Computed values

Task: estimate the r2SCAN+rVV10 result for H2S/Mo(110), clean surface (adsorbed as the whole molecule, 0.89 per square nanometre) (remark: this method missed its lab check; at best metastable, as a reacted form is lower in r2SCAN+rVV10).
Answer: E_ads (negative for stable adsorption) -1.35 eV

Q: What does ωB97X-D3(BJ) give for the gas-phase ligand exchange MoO2Cl2 + Al(N(CH3)2)3 → MoO2(N(CH3)2)Cl + Al(N(CH3)2)2Cl?
A: The length of the reacting Mo–Cl bond in the first reactant is 2.24 Å, the Mayer bond order (MBO) of the reactive Mo–Cl bond in the first reactant is 1.00, the Mo partial charge in the first reactant (Hirshfeld scheme) is 0.89 e, the d(Al–N) of the reacting bond in the second reactant is 1.78 Å, the second-reactant Mayer bond order for the Al–N bond that undergoes reaction is 1.11 and the q(Al) (Hirshfeld, second reactant) is 0.58 e.

Q: What does CCSD(T)//ωB97X-D3(BJ) give for the gas-phase dissociative electron attachment e⁻ + isoprene → CH2CHC(CH2)2⁻ + H (parent molecule: 2-methyl-1,3-butadiene) (remark: not checked against measurements)?
A: The reaction threshold energy from thermochemistry at 0 K is 3.19 eV.

Q: What does HSE give for a substitutional Re dopant in diamond cubic silicon [Fd-3m] (charge 0, spin 1/2, about D2d symmetry, nucleus: Si with 4 Si at 2.35 to 2.36 Å, 4.52 Å from the atom with the most spin, mean of 4 alike) (remark: a mean over unlike nuclei or directions; the isotropic part lacks core polarization)?
A: The isotropic hyperfine constant a(²⁹Si) is 1.02 MHz and the ²⁹Si dipolar hyperfine coupling T (A∥ = a_iso + 2T) is -0.15 MHz.

Task: estimate the r²SCAN result for wurtzite-type AlN with lutetium substituted on 16.7% of the cation sites (uniform switching path through layered-hexagonal, (0001) film, ε_biax = -3%, one quasirandom Al40Lu8N48 cell) (remark: the same calculation in r2SCAN+rVV10 missed its lab check; real films switch at far lower fields).
Answer: E_c (intrinsic, max. path slope, forward) 50.2 MV/cm and E_c,int from the path's maximum slope, backward direction 49.8 MV/cm

Task: estimate the HSE06 on r2SCAN+rVV10 geometries result for polar o-HfO2 with 50% of the cations replaced by Zr (zero stress, one Hf16Zr16O64 SQS supercell, best unconstrained minimum-energy path found for switching 32 f.u.) (remark: not checked against measurements).
Answer: energy barrier for polarization reversal 68.1 meV per formula unit

Q: What does r2SCAN on r2SCAN+rVV10 geometries give for the adsorbed product of the step RuCp2 → Ru(C5H5)* + C5H5* on pristine rhodium (111) substrate (surface coverage 1.01 nm⁻²) (remark: the product may have lower forms)?
A: The work function after adsorption is 3.87 eV.

Q: What does r2SCAN+rVV10//rev-vdW-DF2 give for solid W(C5H12N2S)(CO)5 (C5H12N2S has SMILES CN(C)C(=S)N(C)C) (molecular solid, P21/c, 4 f.u. per primitive cell) (remark: the same calculation in rev-vdW-DF2 missed its lab check on differences between like compounds; melting and decomposition are ignored)?
A: The base-10 logarithm of the vapor pressure in Pa at 25 °C is -5.8, the base-10 logarithm of the vapor pressure in Pa at 100 °C is -1.0, the base-10 logarithm of the vapor pressure in Pa at 150 °C is 1.3, the base-10 logarithm of the vapor pressure in Pa at 200 °C is 3.1 and the sublimation point at 1 Torr is 445 K.